Simulation summary

HSE06 predicts that Hf2ZrSiO8 (I-42m) has a volume of 10.6 Å³/atom.
MACE-MPA-0+D3(BJ) (machine-learned potential) predicts that ZnBaOTe (P6$_{3}$mc, hexagonal) has a bulk modulus K of 49 GPa.
As measured, unstrained GaAs (zincblende, F-43m) has a band gap of 1.5 eV. r²SCAN+D3(BJ) gives ZB GaAs (-1% biaxial strain in the (110) plane) a calculated energy band gap of 1.08 eV.
PBEsol gives Ag$_{2}$MgGeTe$_{4}$ (I$\bar{4}$2m, tetragonal) a volume of 31.1 Å³/atom.
r2SCAN gives Ge$_{3}$HfO$_{8}$ (Cmmm, orthorhombic) a volume of 10.1 Å³/atom.
HSE06 gives Hf3Ta2NbC6 (P-3m1) a calculated energy band gap of 0.00 eV.
AM05 predicts that V$_{2}$Te (I4/mmm, tetragonal) has a lowest zone-center optical phonon frequency (negative if imaginary) of -63.98 cm-1.
PBEsol+D3(BJ) predicts that ordered BaSi$_{0.5}$Ge$_{0.5}$ (Amm2, orthorhombic) has a ΔE$_{f}$ of -0.62 eV per atom.